1. orthorhombic SnSeS (110) surface (Imma, no. 74), 5.3 Å thick film: DFT-LDA ionization energy 5.74 eV
2. triclinic LiCuAgTeS3I (P1, no. 1): GGA-PBEsol formation energy from the elements -0.35 eV/atom
3. tetragonal In2SbAs (P-4m2, no. 115): RPBE+D3 volume per atom 32.6 Å3/atom
4. orthorhombic HfZrNbN3 (010) surface (Imm2, no. 44), 9.0 Å thick film: r²SCAN work function Φ 2.46 eV
5. monoclinic RbKSe3 (Cm, no. 8): GGA-PBEsol formation energy from the elements -0.79 eV/atom
6. monoclinic Pd2TeS3 (P2_1, no. 4): GGA-PBE smallest interatomic separation 2.400 Å
7. orthorhombic TaWGe2Si2 (Amm2, no. 38), Ga substitutional on Ge (next to 5 Si, 2 Ta and 3 W), substitution level 1/12: DFT-LDA N(E) within ~0.4 eV of EF 0.282 states/eV per atom
8. orthorhombic Ga4AlZn3 (Imm2, no. 44): GGA-PBE formation energy from the elements 0.05 eV/atom
9. rhombohedral BiSbSeTe2 (R3m, no. 160): r²SCAN+D4 electron effective mass 0.18 m0
10. AgBiPCl (R3m): r²SCAN+D4 (remark: doubtful: it includes the strain energy of another functional's geometry) formation energy from the elements -0.29 eV/atom
11. tetragonal Zr2CN (P4/mmm, no. 123): GGA-PBE N(E) within ~0.4 eV of EF 0.246 states/eV per atom
12. Sn3Ge3N8 (P-6), O substituting for N (next to 1 Ge and 2 Sn), 1 in 16: r²SCAN computed widest band gap in the vicinity of the Fermi level 0.714 eV, computed ε(lowest unoccupied) − ε(highest occupied) 0.000 eV
13. monoclinic TiNb2Al9 (C2/m, no. 12): GGA-PBE N(E) within ~0.4 eV of EF 0.267 states/eV per atom
14. Mg4ZnO5 (I4/mmm), (110) surface, 8.5 Å film: revPBE+D3(BJ) ionization energy 4.60 eV
15. rhombohedral Zr2N2ClBr (R3m, no. 160), two-dimensional crystal, 2-layer-thick film: PBE+D3(BJ) (remark: doubtful) ionization energy 6.58 eV
16. TiO2(B) (C2/m): GGA-PBEsol computed energy gap 2.80 eV; vs lab value: band gap = 3.0 eV (TiO2 (B), n-type)
17. hexagonal CuAl2SiN4 (P-6m2, no. 187): RPBE N(E) within ~0.4 eV of EF 0.173 states/eV per atom
18. monoclinic WMoO6 (Pm, no. 6): rev-vdW-DF2 formation energy from the elements -2.15 eV/atom
19. CuInSSe (P3m1), (11-20) surface, 8.0 Å film: WC (remark: doubtful: it includes the strain energy of another functional's geometry) γ_surf 0.33 J/m2
20. VTaO4 (Cmmm): GGA-PBEsol net magnetization 0.32 Bohr magnetons per atom
21. 1T-TiSe2 (P-3m1), Bi substituting for Se, 1 in 18: r²SCAN+D3(BJ)-ATM N(E) within ~0.4 eV of EF 0.371 states/eV per atom
22. Hf2SnS6, neutral S vacancy (next to 1 Hf and 2 Sn) in a sheet, cell size N_atoms = 27: HSE (remark: doubtful) ionization energy 6.32 eV
23. VMoAs2 (P-3m1), (10-10) surface, 11.4 Å film: GGA-PBE N(E) within ~0.2 eV of EF 0.787 states/eV per atom
24. CsI3 (Pnma), (001) surface, 15.7 Å film: PW91 ionization energy 6.10 eV